Mg5InBi4 (C2/m) by r2SCAN+rVV10 -> ⟨V_Bader⟩(Mg) 8.9 Å^3, ⟨V_Bader⟩(In) 26.7 Å^3, ⟨V_Bader⟩(Bi) 55.5 Å^3
CuAlBr3Cl (P1) by r2SCAN+rVV10 -> ⟨V_Bader⟩(Cu) 15.5 Å^3, ⟨V_Bader⟩(Al) 5.2 Å^3, ⟨V_Bader⟩(Br) 36.1 Å^3, ⟨V_Bader⟩(Cl) 31.4 Å^3
Sc3PuS4 (R-3m) by r²SCAN -> ⟨V_Bader⟩(Sc) 10.8 Å^3, ⟨V_Bader⟩(Pu) 21.0 Å^3, ⟨V_Bader⟩(S) 24.3 Å^3
LiBaScF6 (P-31c) by r²SCAN -> ⟨V_Bader⟩(Li) 3.0 Å^3, ⟨V_Bader⟩(Ba) 26.1 Å^3, ⟨V_Bader⟩(Sc) 8.1 Å^3, ⟨V_Bader⟩(F) 16.6 Å^3
Fe5Si (C2/m) by r²SCAN -> ⟨V_Bader⟩(Fe) 11.2 Å^3, ⟨V_Bader⟩(Si) 13.3 Å^3
BaMgNiF6 (P-31c) by r2SCAN+U -> ⟨V_Bader⟩(Ba) 26.0 Å^3, ⟨V_Bader⟩(Mg) 4.5 Å^3, ⟨V_Bader⟩(Ni) 8.8 Å^3, ⟨V_Bader⟩(F) 15.8 Å^3
Y6WBi2 (P-62m) by r2SCAN+rVV10 -> ⟨V_Bader⟩(Y) 19.6 Å^3, ⟨V_Bader⟩(W) 50.2 Å^3, ⟨V_Bader⟩(Bi) 45.2 Å^3
VCoCuAl (F-43m) by r²SCAN -> ⟨V_Bader⟩(V) 10.1 Å^3, ⟨V_Bader⟩(Co) 17.0 Å^3, ⟨V_Bader⟩(Cu) 14.9 Å^3, ⟨V_Bader⟩(Al) 6.5 Å^3